* GaRu2B (space group No. 63): r2SCAN meta-GGA interband ε2 (3 eV) 15, interband ε2 (5 eV) 11